Simulation summary

[r2SCAN meta-GGA] tetragonal Cr2CoNi2Be20Al5 in No. 119: compression modulus = 142 GPa
[r2SCAN meta-GGA] tetragonal Mn2IrAl in No. 123: compression modulus = 152 GPa
[DFT (PBEsol)] trigonal TiNi in No. 157: compression modulus = 167 GPa [expt.: TiNi (B2, Pm-3m): bulk modulus = 140 GPa]
[r²SCAN+U] spinel Cu2GeO4 in No. 141: compression modulus = 122 GPa
[r²SCAN+U] monoclinic KFe2Ge4O11(OH) in No. 12: compression modulus = 115 GPa
[r2SCAN meta-GGA] tetragonal Mn18Be8AlSi27 in No. 99: compression modulus = 217 GPa
[r2SCAN meta-GGA] TiBe6 in I4/mmm: compression modulus = 126 GPa
[r2SCAN meta-GGA] orthorhombic Th3Os2Ga2 in No. 71: compression modulus = 117 GPa
[r2SCAN meta-GGA] Rh2MnSi in Fm-3m: compression modulus = 229 GPa
[r2SCAN meta-GGA] orthorhombic Co5Ni6Al in No. 47: compression modulus = 212 GPa
[r²SCAN+U] rhombohedral CsOs3W2O14 in No. 166: compression modulus = 37 GPa
[r2SCAN meta-GGA] orthorhombic BaMn2N2 in No. 62: compression modulus = 92 GPa